Simulation summary

1. adsorbed 1,5-COD layer on Ir(100), 1.19 nm² cell, cod: 1,5-cyclooctadiene: RPBE//rev-vdW-DF2 (remark: not checked against measurements; lies above a mixture of thinner and denser layers in rev-vdW-DF2) mean energy of adsorption per adsorbed species at 2.5 nm⁻² (more negative = stronger binding, zero = unbound) -0.20 eV
2. an adlayer of NO on Al/Cu-terminated η2-CuAl(001) (axes b < c < a), 1.23 nm² cell: RPBE//rev-vdW-DF2 (remark: not checked against measurements) mean energy of adsorption per adsorbed species at 0.8 nm⁻² (more negative = stronger binding, zero = unbound) -1.79 eV
3. an adlayer of P(CH3)3 on Al/Cu-terminated θ-CuAl2(101), 1.41 nm² cell: rev-vdW-DF2 (remark: not checked against measurements; the surface itself rearranges; at best metastable in rev-vdW-DF2; a forced packing, past saturation) mean energy of adsorption per adsorbed species at 4.3 nm⁻² (more negative = stronger binding, zero = unbound) -0.31 eV